Simulation summary

Sc2TiNbN4 in P2/m by r2SCAN → scandium 3d occupation number per atom 1.5, occupied Sc 3d band center relative to the Fermi level -4.26 eV, titanium 3d occupation number per atom 2.4, occupied Ti 3d band center relative to the Fermi level -3.79 eV, niobium 4d occupation number per atom 3.3, occupied Nb 4d band center relative to the Fermi level -4.35 eV
LaPt2GaAl in I-4m2 by r2SCAN → gallium 4s occupation number per atom 1.1, occupied Ga 4s band center relative to the Fermi level -6.98 eV, gallium 4p occupation number per atom 2.1, occupied Ga 4p band center relative to the Fermi level -3.63 eV, aluminum 3p occupation number per atom 2.0, occupied Al 3p band center relative to the Fermi level -3.63 eV
C5H4BaN2O5 in P-1 by r2SCAN+rVV10 → nitrogen 2p occupation number per atom 3.4, N 2p-band center vs. VBM (occupied states) -4.43 eV, hydrogen 1s occupation number per atom 0.5, H 1s-band center vs. VBM (occupied states) -6.74 eV
Hf5TiRu4 in P4/mmm by r2SCAN → hafnium 5d occupation number per atom 2.9, occupied Hf 5d band center relative to the Fermi level -2.63 eV, titanium 3d occupation number per atom 2.9, occupied Ti 3d band center relative to the Fermi level -1.06 eV, ruthenium 4d occupation number per atom 7.4, occupied Ru 4d band center relative to the Fermi level -2.79 eV